DFT results

r²SCAN+rVV10 + harmonic transition-state theory on rescaled r²SCAN geometries and vibrations predicts that I interstitial migration in ruthenium aluminide (RuAl) [Pm-3m] (lowest-energy state has I occupying an Al site with that Al displaced, I2 partial pressure 1 bar, assuming dilute solution and no compound) (remark: not checked against measurements; the lowest interstitial has a host atom off its site, which may take a high barrier to reach; the small cell strains the interstitial, raising its energy; the small cell strains the saddle, raising its energy; reaching this path from the most stable site may cost more) has a log₁₀[Φ/(atoms m⁻¹ s⁻¹)] at 100 °C of -116.1, a log₁₀[Φ/(atoms m⁻¹ s⁻¹)] at 400 °C of -56.5 and a log₁₀[Φ/(atoms m⁻¹ s⁻¹)] at 800 °C of -28.8.
r²SCAN+rVV10 + harmonic transition-state theory on rescaled r²SCAN geometries and vibrations gives Cl interstitial migration in Ti2CN [I4_1/amd] (in its stable configuration Cl displaces C and occupies its site, along [001], where diffusion is fastest, HCl and H2 partial pressures of 1 bar each, dilute limit assumed, compound formation neglected) (remark: not checked against measurements; the lowest interstitial has a host atom off its site, which may take a high barrier to reach; in the undisturbed crystal it would dissolve less, bind to vacancies much more strongly and perhaps move faster; the small cell strains the interstitial, raising its energy; the small cell strains the saddle, raising its energy; a lower path may have been missed; reaching this path from the most stable site may cost more) a log₁₀[Φ/(atoms m⁻¹ s⁻¹)] at 100 °C of -143.0, a log₁₀[Φ/(atoms m⁻¹ s⁻¹)] at 400 °C of -71.8 and a log₁₀[Φ/(atoms m⁻¹ s⁻¹)] at 800 °C of -38.7.